Simulation summary

Within rev-vdW-DF2, the activated complex for oxygen diffusion into the (110) face of CoSi2 terminated by cobalt and silicon (the most weakly bound atom of an adsorbed layer of 4.9 O atoms/nm² (4 per cell), with the others left on the surface, between its most stable site up to 2.15 Å deep and that 2.15 to 4.3 Å deep) is found to have a vibrational frequency of O in the fixed host (lower of two modes across the path) of 378 cm⁻¹ and a vibrational frequency of O in the fixed host (higher of two modes across the path) of 659 cm⁻¹.
interstitial O in the subsurface of Co/Si-terminated CoSi(100) (the most weakly bound atom of an adsorbed layer of 5.1 O atoms/nm² (4 per cell), with the others left on the surface, most stable site up to 2.15 Å deep) was studied in rev-vdW-DF2, where its vibrational frequency of O in the fixed host (lowest of three modes) equals 423 cm⁻¹, its vibrational frequency of O in the fixed host (middle of three modes) equals 507 cm⁻¹ and its vibrational frequency of O in the fixed host (highest of three modes) equals 667 cm⁻¹.
Within rev-vdW-DF2, subsurface interstitial O under the Pd(111) surface (the most weakly bound atom of an adsorbed layer of 15.1 O atoms/nm² (9 per cell), with the others left on the surface, most stable site 2.15 to 4.3 Å deep) (remark: metastable, as a structure with a displaced host atom lies over 1 eV lower) is found to have a vibrational frequency of O in the fixed host (lowest of three modes) of 514 cm⁻¹, a vibrational frequency of O in the fixed host (middle of three modes) of 518 cm⁻¹ and a vibrational frequency of O in the fixed host (highest of three modes) of 537 cm⁻¹.